First-principles data

| Compound | System | Method | Remark | Zn 2p core-level shift (CLS) from the mean Zn binding energy in the pristine film [eV] |
|---|---|---|---|---|
| amorphous In-Ga-Zn oxide (In:Ga:Zn = 1:1:2) | Zn atom (with a share of the trapped electrons; neighbours O at 1.94, 1.96 and 2.16 Å; nearest metal Zn at 2.53 Å; 2.77 Å from the defect) at interstitial H (charge -1; as a hydroxyl; nearest metals Ga at 2.5 Å, Zn at 2.8 Å, In at 2.9 Å, Ga at 3.0 Å and Zn at 3.3 Å) | r2SCAN ΔSCF | not checked against measurements; a learned potential made the glass; metals trap two of the electrons, and in HSE06 such forms are almost never as stable as charge +1; includes a lasting rearrangement of the glass; without the cell's charged background, about 0.2 eV higher per unit of positive charge | 0.23 |
| amorphous GaZnO_x (Ga/Zn = 1/5) | Zn atom (with a share of the trapped electrons; neighbours O at 1.95, 2.08 and 2.09 Å; nearest metal Zn at 2.49 Å; 1.3 Å from the defect) at an O vacancy (charge 0; the missing O was bonded to 1 Ga and 3 Zn; nearest metals Zn at 1.3 Å, Zn at 1.6 Å, Zn at 1.8 Å, Ga at 2.3 Å and Zn at 3.3 Å) | HSE06 ΔSCF on r2SCAN geometries | not checked against measurements; a learned potential made the glass | 0.27 |